Calculations on double perovskite Sr2MgUO6 with r²SCAN+rVV10 yield a V/N of 14 Å3/atom.
With DFT-r2SCAN, we obtain for iron rhodium silicide (Fe3Rh4Si) (R-3m) a V/N of 13 Å3/atom.